borosilicate glass with a 4:15 molar ratio of boron to silicon (model composition Si30B8O72), one H2O molecule, at one cell's bottleneck, in a ring of 6 Si, 4 B and 10 O atoms, centred 1.55 Å from the nearest atom of the undisturbed glass, closest contact H to O 1.86 Å
functional: r2SCAN+rVV10
remark: the glass is a bond-switching model; a lower path may be missing
hopping distance for the barrier crossing: 2.6 Å
net displacement of the most displaced host atom in the barrier-crossing event: 1.0 Å
single-hop migration barrier from the shallower site (coarser settings): 0.03 eV
energy barrier for that single jump from its lower-energy side at coarser settings: 0.82 eV

amorphous In-Ga oxide (In:Ga = 1:1), H atom (neighbours In at 1.80 Å (which has 5 O), In at 2.12 Å (5 O); nearest O at 2.60 and 2.60 Å) at interstitial H (charge -1; as H on metal; nearest metals In at 1.8 Å, In at 2.1 Å, In at 3.1 Å, Ga at 3.3 Å and Ga at 3.3 Å)
functional: HSE06 on r2SCAN geometries
remark: such values missed their lab check, which had only other elements; a learned potential made the glass; usually not the lowest form at this charge; includes a lasting rearrangement of the glass
²H quadrupolar coupling constant (C_Q): 0.068 MHz
EFG asymmetry parameter η: 0.11

A-type lanthana, La-site Ni, charge -2, spin 1/2, about C1 symmetry, nucleus: La with 7 O at 2.37 to 2.72 Å and 1 Ni at 3.02 Å, 3.02 Å from the atom with the most spin
functional: PBEsol on HSE06 geometries
N↑ − N↓ in the atom's Voronoi cell: -0.008 electrons

amorphous In-Ga-Zn oxide (In:Ga:Zn = 10:1:1), O atom (neighbours In at 2.05 Å (which has 5 O), In at 2.07 Å (6 O), In at 2.12 Å (5 O)), defect-free, quenched sample 5
functional: DFT-r2SCAN
remark: not checked against measurements; a learned potential made the glass
initial-state O 1s binding energy relative to the average for oxygen in the defect-free film: 0.09 eV

ZrCl4 on Si(111) terminated by one OH group per surface Si atom, coverage 0.87 per nm², reacted: split into ZrCl3 (on O) and Cl (unbound), 1 Zr-Cl bond opened
functional: r2SCAN+rVV10
remark: not checked against measurements; an idealized termination; other products may be lower
energy of reactive adsorption from the gas phase, negative for exothermic adsorption: -1.54 eV

hafnia in Pca21, Hf-site Sr, net spin 1 μB at charge -1 and 0 μB at charge -2
functional: HISS
remark: one charge is never the lowest (negative U); from an extrapolated curve; such barriers missed their lab check, and real ones can be far lower
classical thermal barrier for hole capture from the 1D configuration-coordinate model, starting charge state -2: 0.00 eV

gallium nitride, complex formed by Ga-site B and Ga-site Cd, in its lowest form at each charge
functional: DFT-HSE06
remark: not checked against measurements
defect level E(0/-1) − Ev, hydrostatic strain with ΔV/V₀ = -1.5%: 0.633 eV
defect level E(0/-1) − Ev, hydrostatic strain with ΔV/V₀ = +1.5%: 0.652 eV
(0/-1) charge transition level above the VBM at -2% biaxial strain in the (001) plane: 0.595 eV
(0/-1) charge transition level above the VBM at +2% biaxial strain in the (001) plane: 0.571 eV
thermodynamic transition level (0/-1) relative to the valence band maximum, uniaxial stress along [100] giving -1% strain, energetically preferred orientation: 0.612 eV
thermodynamic transition level (0/-1) relative to the valence band maximum, uniaxial stress along [100] giving +1% strain, energetically preferred orientation: 0.612 eV

molybdenum in Im-3m, W_Mo + O_i defect complex, 108-site supercell, 3.79 Å apart, sharing 1 host neighbour, O beside 4 Mo
functional: PBEsol on rescaled r2SCAN geometries
remark: not checked against measurements
binding energy Eb (positive values indicate an attractive interaction): -0.010 eV

ZnO (P63mc) with Tl on 2.78% of the Zn sites (1.2×10²¹ cm⁻³), periodic array of neutral dopants, at the undoped r2SCAN lattice, no spin-orbit coupling
functional: LAK on r2SCAN geometries
remark: not checked against measurements; its carriers are neither clearly free nor bound
total magnetization per dopant atom: 0.84 μB
on-site magnetic moment of thallium: 0.21 μB
local magnetic moment on the neighbors of Tl: 0.39 μB

bare CoO(100), ligand transfer O* + SF4 → O-SF3* + F*, which hands F to a top Co atom (originally bonded to 5 O), 1.42 nm² cell
functional: HSE06-D3(BJ)//r2SCAN+rVV10
remark: not checked against measurements; a higher saddle may lie on the way; includes a rearrangement of the surface
reverse activation barrier, Ea,rev: 0.44 eV

gallium arsenide, As-site O, net spin 1 μB at charge 0 and 0 μB at charge -1
functional: DFT-r2SCAN
remark: one charge is never the lowest (negative U); this method missed its lab check
E(0/−1) - E_VBM: 0.69 eV
E_CBM - E(0/−1): 0.27 eV
experiment: GaAs (F-43m): defect level below the conduction band = 825 meV (for O, deep acceptor, O on As site (EL-0))

reaction Sc(acac)3* → Sc(acac)2* + acac* on Al/Sc-terminated Al3Sc(111) precovered with 10.3 Sc per nm², 2.03 nm² cell, acac: acetylacetonate
functional: rev-vdW-DF2
remark: this method missed its lab check on clean surfaces' barriers; the saddle has no imaginary mode on a rigid slab; it binds differently on the clean surface
TS energy shift, covered minus clean surface, gas-referenced: -8.81 eV